{"formula": "freestanding polar orthorhombic (Pmn2_1) HfO2 (100) slab with 3 cation layers", "case": "clean slab, indexed to a 3.4 × 5.1 × 3.8 Å bulk cell", "xc": "one-shot HSE06 on r2SCAN+rVV10 orbitals and geometries", "remark": "this method missed its lab check; it may have no barrier to the lower form; only metastable; the k-mesh can miss a band edge", "ionization energy from the bulk VBM averaged over both surfaces [eV]": 6.74}
{"formula": "a free-standing (010) film of 5 cation layers cut from monoclinic (P21/c) ZrO2", "case": "bare", "xc": "HSE06 on r2SCAN+rVV10 geometries", "remark": "this method missed its lab check; it may have no barrier to the lower form; only metastable; the k-mesh can miss a band edge", "E_vac − E_VBM(bulk) on the side with the higher vacuum level [eV]": 8.84, "ionization energy from the bulk VBM at the surface with the lower vacuum level [eV]": 8.71}
{"formula": "free-standing (110) slab of tetragonal (P42/nmc) Hf0.5Zr0.5O2 with 2 cation layers", "case": "uncapped and unpassivated, fixed symmetry, Hf and Zr on alternating atomic planes, hkl referred to a 3.6 × 3.6 × 5.2 Å cell", "xc": "r2SCAN+rVV10", "remark": "the same calculation in HSE06 missed its lab check; keeps its phase only while its symmetry is held; the k-mesh can miss a band edge", "ionization energy from the bulk VBM averaged over both surfaces [eV]": 8.74}
{"formula": "unsupported (001) nanosheet comprising 6 cationic layers of orthorhombic Pca21-Hf0.5Zr0.5O2", "case": "polar axis c, Hf and Zr in alternate planes, 1×2 cell, with 2 × (OH⁻ added on the positive face and H⁺ added on the negative face), doped with 1 Ge for Hf per 53 Å² cell, dopants in the outermost cation layer at the polarization's positive face", "xc": "one-shot HSE06 on r2SCAN+rVV10 orbitals and geometries", "remark": "not checked against measurements; sensitive to the arrangement of H; the k-mesh can miss a band edge", "IE (positive polar face) [eV]": 7.61, "ionization energy (IE) at the face with negative polarization charge [eV]": 6.70, "EA (positive polar face) [eV]": 2.30, "electron affinity E_vac − E_C on the side with negative bound polarization charge [eV]": 1.39, "calculated band gap E_g (counting any surface states) [eV]": 5.3}
{"formula": "unsupported ultrathin film of rutile-phase TiO2 (P42/mnm) consisting of 16 cation planes parallel to (001)", "case": "bare surfaces", "xc": "one-shot HSE06 on r2SCAN+rVV10 orbitals and geometries", "remark": "not checked against measurements; the k-mesh can miss a band edge", "ionization energy averaged over both surfaces [eV]": 6.79}
{"formula": "a free-standing (100) film of 6 cation layers cut from θ (C2/m) Al2O3", "case": "indexed on a 11.8 × 2.9 × 5.6 Å cell, 2×1 cell, with 2 NH3 taken up on each face per 33 Å² cell", "xc": "r2SCAN+rVV10", "remark": "the same calculation in HSE06 missed its lab check; some molecules are loosely bound and turn easily; sensitive to the arrangement of H; the k-mesh can miss a band edge", "ionization energy from the bulk VBM averaged over both surfaces [eV]": 4.96}